First-principles data

At the PBEsol level, nitrogen-site carbon (next to 4 Sc and 2 Y) in YSc6InN8 (C2/m, No. 12) (1/16 substitution) shows a calculated gap between filled and empty levels of 0.000 eV.

At the r2SCAN-L level, TlCdAsBr6 (P312, No. 149) (remark: doubtful: it includes the strain energy of another functional's geometry) shows a formation energy of -0.9 eV per atom.

According to r²SCAN, ScHOSe (P2_1/m, No. 11) has an electron effective mass of 1.24 electron masses.

At the r2SCAN+D3(BJ) level, CaLa2Zn3 (P4/mmm, No. 123) shows a density of states within about 0.4 eV of the Fermi level of 0.760 states/eV per atom.

At the MACE-MPA-0 (machine-learned potential) level, RbNa2H3 (010) (Immm, No. 71) (9.5 Å thick) shows a surface energy of 0.3 J/m².

According to r²SCAN, a neutral N vacancy (site 4 of 5) in Sc2GaAl2N5 (R3m) (40-atom cell) has a mean outward shift of the defect site's first shell of neighbours of 0.057 Å and a largest shift of a host atom of 0.077 Å.

According to r²SCAN, TaNi2Al (110) (Fm-3m, No. 225) (10.5 Å thick) has a surface energy of 2.2 J/m².

At the HSE12 level, CsGeTaS5 (100) (P-1, No. 2) (13.2 Å thick) shows a calculated smallest direct gap of 2.536 eV.